First-principles data

Rb3K3TeS2Se3 (space group R3) (+1.5% [1-100] uniaxial strain, lateral dimensions fixed) was studied in GGA-PBEsol (remark: without LO-TO splitting), where its highest phonon wavenumber at q = 0 (without LO–TO splitting) equals 356 cm-1.

Within r²SCAN, Mg2Hg2Se3Te (space group P3m1) (biaxial ε∥ = -1%, (0001) plane) (remark: without LO-TO splitting) is found to have a highest phonon wavenumber at q = 0 (without LO–TO splitting) of 313 cm-1.

Within GGA-PBEsol, Ba2Rh (space group Fm-3m) (same cell size and shape as Sr2Rh) (remark: without LO-TO splitting) is found to have a highest phonon wavenumber at q = 0 (without LO–TO splitting) of 92 cm-1.

Bi2TeS (space group R3m) was studied in GGA-PBEsol (remark: without LO-TO splitting), where its highest phonon wavenumber at q = 0 (without LO–TO splitting) equals 154 cm-1.

Within r²SCAN, Cu2GeSTeSe (space group P2_1) (same cell size and shape as Cu2SnSTeSe) (remark: without LO-TO splitting) is found to have a highest phonon wavenumber at q = 0 (without LO–TO splitting) of 274 cm-1.

Within r²SCAN+D3(BJ), HfSn2S4Se2 (space group Cm) (+2.4% biaxial strain in the (001) plane, other dimensions held) (remark: without LO-TO splitting) is found to have a highest phonon wavenumber at q = 0 (without LO–TO splitting) of 314 cm-1.

MgPt5 (space group Cmmm) (+1.5% [100] uniaxial strain, lateral dimensions fixed) was studied in PET-OMAD-S (machine-learned potential) (remark: without LO-TO splitting), where its highest phonon wavenumber at q = 0 (without LO–TO splitting) equals 284 cm-1.

ReO3-type tungsten trioxide ([001]–[110] shear strain: +2.25%) was studied in CHGNet 0.3.0 (machine-learned potential) (remark: without LO-TO splitting), where its highest phonon wavenumber at q = 0 (without LO–TO splitting) equals 507 cm-1.

CdZnGe2Bi4 (space group I-4) (biaxial ε∥ = -1.5%, (001) plane) was studied in r²SCAN (remark: without LO-TO splitting), where its highest phonon wavenumber at q = 0 (without LO–TO splitting) equals 190 cm-1.

In3BSbAs3 (space group Amm2) was studied in r²SCAN (remark: without LO-TO splitting), where its highest phonon wavenumber at q = 0 (without LO–TO splitting) equals 501 cm-1.

Within r²SCAN, LiVI3 (space group P6_3/mmc) (remark: not the ground state; without LO-TO splitting) is found to have a highest phonon wavenumber at q = 0 (without LO–TO splitting) of 234 cm-1.

NbRh (space group P4/mmm) was studied in vdW-DF-cx (remark: without LO-TO splitting), where its highest phonon wavenumber at q = 0 (without LO–TO splitting) equals 232 cm-1.

Sr2Sc2O5 (space group C2/m) was studied in HSE06 (remark: without LO-TO splitting), where its highest phonon wavenumber at q = 0 (without LO–TO splitting) equals 615 cm-1.

BaZrPb2O6 (space group P4mm) was studied in GGA-PBEsol (remark: without LO-TO splitting), where its highest phonon wavenumber at q = 0 (without LO–TO splitting) equals 678 cm-1.

Within r²SCAN, MgHgZn2S4 (space group R3m) (+2.4% biaxial strain in the (0001) plane) (remark: without LO-TO splitting) is found to have a highest phonon wavenumber at q = 0 (without LO–TO splitting) of 371 cm-1.

Within r²SCAN, VFeCoSn (space group F-43m) (remark: doubtful; without LO-TO splitting) is found to have a highest phonon wavenumber at q = 0 (without LO–TO splitting) of 234 cm-1.

Within GGA-PBEsol, Sc2SiO5 (space group Cmc21) (remark: without LO-TO splitting) is found to have a highest phonon wavenumber at q = 0 (without LO–TO splitting) of 999 cm-1.

PbV2O6 (lead metavanadate) (space group C2/m) was studied in r²SCAN (remark: without LO-TO splitting), where its highest phonon wavenumber at q = 0 (without LO–TO splitting) equals 978 cm-1.

Within MACE-MPA-0 (machine-learned potential), TiMo2Mn (space group F-43m) (same cell size and shape as WMo2Mn) (remark: without LO-TO splitting) is found to have a highest phonon wavenumber at q = 0 (without LO–TO splitting) of 249 cm-1.

Within MACE-MPA-0 (machine-learned potential), La3YAl4S12 (space group Pm) (remark: without LO-TO splitting) is found to have a highest phonon wavenumber at q = 0 (without LO–TO splitting) of 332 cm-1.

Within GGA-PBEsol, LiGaO2 (lithium gallate) (space group I-42d) (remark: without LO-TO splitting) is found to have a highest phonon wavenumber at q = 0 (without LO–TO splitting) of 683 cm-1.

Mo3W2Ru (space group P4/mmm) was studied in SevenNet-0 (machine-learned potential) (remark: without LO-TO splitting), where its highest phonon wavenumber at q = 0 (without LO–TO splitting) equals 192 cm-1.

Within GGA-PBEsol, ZrV3 (space group Fm-3m) (same cell size and shape as TiV3) (remark: without LO-TO splitting) is found to have a highest phonon wavenumber at q = 0 (without LO–TO splitting) of 275 cm-1.

ZnIn4As4S (space group R3m) was studied in GGA-PBEsol (remark: without LO-TO splitting), where its highest phonon wavenumber at q = 0 (without LO–TO splitting) equals 297 cm-1.

TiMg2 (space group P6/mmm) was studied in EAM (force field) (remark: without LO-TO splitting), where its highest phonon wavenumber at q = 0 (without LO–TO splitting) equals 337 cm-1.

Ca2RhNiZn (space group Imm2) (at p = 9 GPa) was studied in HSE06 (remark: without LO-TO splitting), where its highest phonon wavenumber at q = 0 (without LO–TO splitting) equals 255 cm-1.

Within GFN1-xTB (tight binding), WMoS4 (space group Amm2) (remark: doubtful: it relaxed to a cell whose proportions differ from the given one's by over 8%; without LO-TO splitting) is found to have a highest phonon wavenumber at q = 0 (without LO–TO splitting) of 430 cm-1.

Within HSE06+D3, GaCl (gallium monochloride) (space group C2/m) ([100]–[010] shear strain: +1.2%) (remark: without LO-TO splitting) is found to have a highest phonon wavenumber at q = 0 (without LO–TO splitting) of 321 cm-1.

Within EAM (force field), TiMo7 (space group P4/mmm) (remark: without LO-TO splitting) is found to have a highest phonon wavenumber at q = 0 (without LO–TO splitting) of 301 cm-1.

Within HSE06, cubic perovskite CsYbCl3 (remark: without LO-TO splitting) is found to have a highest phonon wavenumber at q = 0 (without LO–TO splitting) of 218 cm-1.

InTe (space group Fm-3m) was studied in HISS (remark: without LO-TO splitting), where its highest phonon wavenumber at q = 0 (without LO–TO splitting) equals 75 cm-1.

Within GGA-PBEsol, Zn4As2IBr (space group I-4) (biaxial ε∥ = +0.8%, (100) plane) (remark: without LO-TO splitting) is found to have a highest phonon wavenumber at q = 0 (without LO–TO splitting) of 292 cm-1.